Crystal; System; Functional; Remark; ΔE_seg (reference: most stable solute site in bulk Ir, negative = segregation favored) [eV]
Ti migration along the Σ5 (310)[001] symmetric tilt grain boundary in fcc Ir; -; r²SCAN; this method missed its lab check; -0.24
S diffusion along the coincidence interface of Ir(111) with N-terminated wurtzite AlN(000-1); 4:3 lattice match, 30° rotation, strains of 1% and 1% in AlN; r²SCAN; "this method missed its lab check; an idealized interface"; -2.43
fluorine diffusion along the coincidence-site-lattice interface between iridium (111) and titanium-terminated TiN(111); 16:13 lattice match, 13.9° rotation, strains of 0.8% and 0.8% in TiN; GGA-PBEsol; "the same calculation in r2SCAN missed its lab check; an idealized interface; metastable, as the host can rebuild around the defect"; -2.96
Mo diffusion along the coincidence interface of Ir(111) with O-terminated α-quartz SiO2(0001); matched at 13:4 surface cells, rotated by 13.9°, SiO2 strained by -0.4% and -0.4%; GGA-PBEsol; "the same calculation in r2SCAN missed its lab check; an idealized interface; metastable, as the host can rebuild around the defect"; -1.20